Q: What does r2SCAN+rVV10//rev-vdW-DF2 give for the reaction Ti(Cp)* + H* → Ti* + CpH* on Si/Ti-terminated C54-TiSi2(131) (axes a < b < c) (remark: the same calculation in rev-vdW-DF2 missed its lab check; only an estimate, as no saddle converged)?
A: The activation barrier from the separately adsorbed reactants is 2.77 eV.

Q: What does r2SCAN meta-GGA give for interstitial V in HfN in Fm-3m?
A: The Bader charge of V is 0.74 e, the magnetic moment of V is 0 μB, the relaxation volume is 20.4 Å³, the shortest V-N distance is 1.96 Å and the shortest V-Hf distance is 2.12 Å.

Task: estimate the r2SCAN+rVV10//rev-vdW-DF2 result for N₂H₄ adsorbed on Ru(0001) already carrying 5.9 CH₃ adsorbates per square nanometre (A = 1.02 nm²) (remark: the same calculation in rev-vdW-DF2 missed its lab check on clean surfaces).
Answer: adsorption energy (negative if bound) -1.40 eV and change in adsorption energy from the clean surface (positive if weaker) 0.51 eV

Task: estimate the RPBE//r2SCAN+rVV10 result for the etch step *GaBr2 + HBr(g) → *GaBr2-Br + H (on 1 As), where Br is shared with In (HBr splitting its H-Br bond; once the site has reacted with 2 HBr) on clean In₀.₅Ga₀.₅As(110) surface (in-plane cell area of 1.46 nm²) (remark: not checked against measurements; the alloy is an ordered stand-in).
Answer: adsorption energy before reaction (negative if bound) 0.03 eV and reaction energy (from the separated reactants to the product) -0.29 eV

Q: What does PBEsol ΔSCF on r2SCAN+rVV10 geometries give for an F atom (bonded to C; one of 3 alike) of intact adsorbed CF3COOH on monoclinic HfO₂ (1̄11) surface after fluorination (18.3 × 10¹⁴ F atoms/cm²) (surface coverage 0.76 nm⁻²) (remark: not checked against measurements; the surface is metastable, as it has a lower form; a bond of the surface opens)?
A: The core-level F 1s binding-energy shift (relative to F bonded to C in gaseous CF3COOH) is -0.15 eV.

Task: estimate the HSE06 ΔSCF on r2SCAN+rVV10 geometries result for a Cl atom (bonded to 2 Ga of the surface) of reacted SiMe3Cl (split into C3H9Si (on F) and Cl (on Ga)) on fluorinated β-Ga₂O₃(010) with 2.9 terminal and 8.7 bridging F per nm² (surface coverage 0.73 nm⁻²) (remark: its lab check passed, but had no case like this; the surface is metastable, as it has a lower form; other products may be lower).
Answer: core-level Cl 2p3/2 binding energy (from the vacuum level of the adsorbate-free surface, calibrated to one measured line) 206.69 eV

Task: estimate the ωB97M-V with measured sublimation enthalpies and rev-vdW-DF2's formation energy of the solid result for the reaction TaI5(g) + 3/2 [AlI3]2(g) + 7 H2(g) → Al3Ta(s) + 14 HI(g) (remark: this method missed its lab check).
Answer: reaction enthalpy at 298 K 11.05 eV

Task: estimate the r2SCAN+rVV10 result for bilayer GaSe (parallel orientation) at sliding coordinate 0.5 (0 = AbbA BccB, 1 = AbbA CaaC) (+2% in-plane biaxial strain, sites labeled bottom to top, uppercase for anions and lowercase for cations) (remark: not checked against measurements).
Answer: energy relative to AbbA BccB stacking 15.60 meV per unit cell and interlayer spacing between the facing atomic planes 3.392 Å

Task: estimate the r2SCAN+rVV10 result for isolated Al(ads) at step B (triangular microfacet) of Re(0001) (remark: this method missed its lab check on metal adatoms).
Answer: adsorption energy at the step's foot, from the free atom (negative if bound) -4.747 eV

Task: estimate the HISS result for Ni on Ti's site in tetragonal SrTiO3 in I4/mcm (net spin 0 μB at charge 0 and 1 μB at charge -1) (remark: one charge is never the lowest (negative U); depends on the cell's size; may include a distortion of the host itself; this method missed its lab check).
Answer: transition level above valence band (0/-1) 1.02 eV and transition level below conduction band (0/-1) 3.04 eV

Q: What does ωB97X-D3(BJ) give for the gas-phase formation of HfH₃(CH₃O) and AlH₂(CH₃O) from HfH₂(CH₃O)₂ and AlH₃ via ligand exchange?
A: The reaction entropy at 298 K and 1 bar is 0.4 J/(mol K) and the zero-point contribution to the reaction enthalpy is 2.7 kJ/mol.

Q: What does PBE0-D3(BJ)/SMD//B3LYP-D4 give for the hydrolysis of the Si–O bond of Si(CH₃)₂(OH)-OH (a low-k organosilicate cluster model) in aqueous solution (neat H₂O, associative path, 3 added explicit H₂O) (remark: this method missed its lab check; in ωB97M-V/SMD it lies below a neighboring minimum, so is no barrier from that side)?
A: The Gibbs energy of the second transition state relative to the separated reactants (H transfer, 25 °C) is 118.7 kJ/mol and the Gibbs energy of the third transition state relative to the separated reactants (H transfer, 25 °C) is 121.6 kJ/mol.

Task: estimate the transition-state theory with Eckart tunneling on PW6B95-D3(BJ)//ωB97X-D3(BJ) result for the gas-phase reaction GeH₄ + CH₃CH₂OH → GeH₃OCH₂CH₃ + H₂ (remark: the same calculation in ωB97M-V missed its lab check on rates).
Answer: log10 of the rate constant in cm³ molecule⁻¹ s⁻¹ (100 °C, high-pressure limit) -37.2, log10 of the rate constant in cm³ molecule⁻¹ s⁻¹ (200 °C, high-pressure limit) -32.2, log10 of the rate constant in cm³ molecule⁻¹ s⁻¹ (300 °C, high-pressure limit) -28.8 and log10 of the rate constant in cm³ molecule⁻¹ s⁻¹ (400 °C, high-pressure limit) -26.4

Q: What does HSE06 hybrid DFT give for V_Cd–V_Cd in zincblende CdTe (most stable configuration of each charge state) (remark: the pair may not be bound; not checked against measurements)?
A: The relaxation volume (charge -3, Fermi level at the valence band top) is -46.7 Å³, the relaxation volume (charge -3, Fermi level at the conduction band bottom) is -88.0 Å³, the slope of the formation energy with tensile biaxial strain in the (001) plane (charge -3, Fermi level at the valence band top, minimum over orientations) is 77 meV/%, the slope of the formation energy with tensile biaxial strain in the (001) plane (charge -3, Fermi level at the valence band top, maximum over orientations) is 89 meV/%, the slope of the formation energy with tensile strain under uniaxial stress along [110] (charge -3, Fermi level at the valence band top, minimum over orientations) is 31 meV/% and the slope of the formation energy with tensile strain under uniaxial stress along [110] (charge -3, Fermi level at the valence band top, maximum over orientations) is 57 meV/%.

Q: What does optB86b-vdW on r2SCAN geometries give for the Sn_Mo defect in Mo₂C in Pbcn (chemical potentials bounded by the elemental phases or spontaneous vacancy formation, competing compounds not considered) (remark: not checked against measurements)?
A: The solution energy (Mo-rich, Sn from bulk Sn) is 3.12 eV and the solution energy (C-rich, Sn from bulk Sn) is 2.84 eV.

Task: estimate the r2SCAN meta-GGA result for an O atom (bonded to 3 Ga; 3.28 Å from the defect) at an O vacancy with one H 3.4 Å away (charge +1; as H on metal; the missing O was bonded to 1 In and 3 Ga; the metals nearest to the vacant site are Ga at 1.8 Å, Ga at 2.0 Å, Ga at 2.2 Å, In at 2.7 Å and Ga at 3.3 Å) in amorphous InGaO_x (In/Ga = 1/2) (remark: not checked against measurements; a learned potential made the glass; without the cell's charged background, about 0.2 eV higher per unit of positive charge; with the core hole its sign may differ).
Answer: initial-state O 1s binding-energy shift (relative to its element's mean in the defect-free film) 0.24 eV and initial-state O 1s binding-energy shift (relative to the same atom without the defect) 0.03 eV